an O dangling bond (backbond to one Si) near the SiO2/strained-Si0.5Ge0.5(001) interface, Si0.5Ge0.5 strained to Si (5.3 Å into the amorphous SiO2 from interface 1, total charge 0, reaction: O-H + H′2 → O-H′ + HH′) was studied in r2SCAN+rVV10 (remark: one path at one site in one model; the products have a lower arrangement; the same calculation in HSE06 missed its lab check), where its product-state energy referenced to the isolated neutral passivated defect and gaseous H2 equals -0.02 eV.
A gain peak (mostly the antisymmetric C-H stretch of CH3 bonded to In) in the infrared difference spectrum (after less before, reacting groups only, field normal to the surface, 20 cm-1 line width) of the step InMe3 → InMe2* + Me* on uncovered (0001) face of ruthenium (cell area 1.0 nm²) was studied in r2SCAN+rVV10 (remark: not checked against measurements; the product may have lower forms), where its IR band strength gained per cell, quoted for a single line with the same peak height equals 9.0 km/mol.
Within B3LYP-D4/C-PCM, Si–Si bond scission in Si(OH)3-Si(SiH3)(GeH3)2 (SiGe cluster model) by aqueous F⁻ (3 additional explicit water molecules, 1 M etchant, associative mechanism) (remark: this method missed its lab check) is found to have a ΔG at 25 °C from the lower to the upper of the two points defining the ωB97M-V barrier of 53.6 kJ mol⁻¹.
Within RPBE on r2SCAN geometries, beryllium substituting for tungsten in tungsten carbide in P-6m2 (rich limits from the elemental reference phases or the onset of spontaneous vacancy formation, neglecting secondary compound phases) (remark: not checked against measurements; may not be converged with the cell's size) is found to have a heat of solution of bulk beryllium at the W-rich limit of 4.36 eV and a heat of solution of bulk beryllium at the C-rich limit of 3.96 eV.